{"compound": "Mg2Rh3Sn2", "space_group": "R3m, no. 160", "method": "DFT (r2SCAN)", "ε2^inter(3 eV)": 7.6, "ε2^inter(5 eV)": 7.2}
{"compound": "WMoTeSe3", "space_group": "P3m1, no. 156", "method": "hybrid DFT (HSE06)", "calculated smallest direct gap [eV]": 1.05, "calculated band gap with SOC [eV]": 0.86, "calculated spin-orbit-corrected direct band-gap energy [eV]": 0.86}
{"compound": "MnRh5In4", "space_group": "P4/mmm, no. 123", "method": "DFT (r2SCAN)", "calculated bandgap [eV]": 0.00}
{"compound": "Ta4VSi3", "space_group": "I4/mcm, no. 140", "method": "DFT (r2SCAN)", "worst-axis resistivity scaling figure of merit ρ0 × λ [×10⁻¹⁶ Ω m²]": 24.5}
{"compound": "YZr2Nb", "space_group": "P4/mmm, no. 123", "method": "DFT (r2SCAN)", "yttrium 4d density of states at the Fermi energy per eV per yttrium atom": 1.12, "zirconium 4d density of states at the Fermi energy per eV per zirconium atom": 1.04, "niobium 4d density of states at the Fermi energy per eV per niobium atom": 0.94}
{"compound": "Ba2Cu3O4Cl2", "space_group": "I4/mmm", "method": "DFT (r2SCAN)", "local magnetic moment on O [μ_B]": 0.08}
{"compound": "SrRh2Si", "space_group": "P63/mmc", "method": "DFT (r2SCAN)", "N(EF) [per eV per atom]": 0.44}
{"compound": "Y3CoTe", "space_group": "P21/m, no. 11", "method": "r²SCAN+rVV10", "E_f [eV atom⁻¹]": -0.68}
{"compound": "Cu2InRuO6", "space_group": "P-1, no. 2", "method": "DFT (r2SCAN)", "pressure derivative of the band gap [meV/GPa]": -9.7, "calculated band gap volume deformation potential [eV]": 1.03, "calculated hydrostatic deformation potential of the lowest direct gap (dE/d ln V) [eV]": -0.05, "slope of ln(magnetic moment) vs. ln(volume)": 0.29, "bulk modulus [GPa]": 106}
{"compound": "Al8Ta6O27F", "space_group": "P1, no. 1", "method": "r²SCAN shifted to the HSE06 gap", "calculated onset–gap separation (E_onset − E_gap) [eV]": 0.03, "direct absorption edge (α = 10 μm⁻¹) [eV]": 1.66, "direct absorption coefficient at 589 nm [per μm]": 6.8, "ideal PCE at 0.5 μm absorber thickness (direct transitions only) [%]": 32.1}
{"compound": "Y2Pt4Al3", "space_group": "Cmce, no. 64", "method": "DFT (r2SCAN)", "real part of the relative permittivity at 633 nm": -1.4, "imaginary permittivity ε″ at 633 nm": 17}
{"compound": "TlCeIn2I6", "space_group": "R3, no. 146", "method": "r²SCAN+U shifted to the HSE06 gap", "direct absorption edge (α = 1 μm⁻¹) [eV]": 3.41, "calculated onset–gap separation (E_onset − E_gap) [eV]": 0.42, "direct absorption edge (α = 10 μm⁻¹) [eV]": 4.53, "direct absorption coefficient at 589 nm [per μm]": 0.00, "ideal PCE at 0.5 μm absorber thickness (direct transitions only) [%]": 1.0}
{"compound": "MgNiP2O7", "space_group": "C2, no. 5", "method": "hybrid DFT (HSE06)", "calculated bandgap [eV]": 5.68}
{"compound": "C12H14N4S2", "space_group": "P-1, no. 2", "method": "r²SCAN+rVV10", "energy above hull (E_hull) [meV per atom]": 216, "cohesive energy (E_coh) [eV atom⁻¹]": 4.72, "density ρ [g/cc]": 1.46}
{"compound": "Cs3Rb3Zn2O5", "space_group": "Cm, no. 8", "method": "DFT (r2SCAN)", "atomic volume [Å³/atom]": 23.9}
{"compound": "Na8As2Se", "space_group": "C2/m, no. 12", "method": "r²SCAN+rVV10", "EFG tensor eigenvalue Vzz for As [×10²¹ V/m²]": -3.45, "As-site field-gradient asymmetry parameter": 0.78, "magnitude of the As quadrupole coupling constant [MHz]": 26.0, "highest As NQR frequency [MHz]": 14.2, "EFG tensor eigenvalue Vzz for Se [×10²¹ V/m²]": -1.64, "Se-site field-gradient asymmetry parameter": 0.77}
{"compound": "AuCrSe2", "space_group": "R-3m, no. 166", "method": "DFT (r2SCAN)", "valence-band hole effective mass within the ab plane [m_0]": 0.57, "mh* (∥ c) [m_0]": 0.52}
{"compound": "Ni15PtAl4", "space_group": "P4/mmm, no. 123", "method": "DFT (r2SCAN)", "mean net atomic charge of Ni from Bader analysis [e]": -0.50, "mean net atomic charge of Pt from Bader analysis [e]": -0.65, "mean net atomic charge of Al from Bader analysis [e]": 2.03}
{"compound": "Zr3VFe4", "space_group": "P4/mmm, no. 123", "method": "DFT (r2SCAN)", "net spin moment [μB/atom]": 0.39}
{"compound": "Ba5Ga6O14", "space_group": "Cmc21, no. 36", "method": "DFT (r2SCAN)", "electron effective mass [m_0]": 0.39}
{"compound": "C11b WSi2", "method": "DFT (r2SCAN)", "ħω_p (intraband, unscreened) [eV]": 2.72, "lowest bare plasma energy over all polarisations [eV]": 2.62, "lowest-energy plasmon [eV]": 0.57, "interband threshold energy Eib [eV]": 1.04, "width of the transparent window on the high-energy side of the plasmon [eV]": 0.47, "opaque-surface solar absorptance α_sol [%]": 57, "experimental value": "plasma energy = 1.7 eV (in the basal plane, optical)"}
{"compound": "C12H14N2O6S", "space_group": "C2/c", "method": "r²SCAN+rVV10", "c-axis electron effective mass [m_0]": 2.0, "electron effective mass along the b axis [m_0]": 4.9, "conduction-band effective mass along the bc-plane normal [m_0]": 16}
{"compound": "R-Nb2O5", "method": "DFT (r2SCAN)", "electron effective mass along the b axis [m_0]": 0.53, "c-axis electron effective mass [m_0]": 0.55, "me*[100] [m_0]": 2.2, "experimental value": "Nb2O5 (phase not stated): electron mass = 3 m_e (density-of-states); Nb2O5 (α): electron mass = 4 m_e (oxygen-deficient, n-type, Seebeck effect)"}
{"compound": "Pd5Ga3", "space_group": "Pbam", "method": "DFT (r2SCAN)", "mean net atomic charge of Pd from Bader analysis [e]": -0.38, "mean net atomic charge of Ga from Bader analysis [e]": 0.64}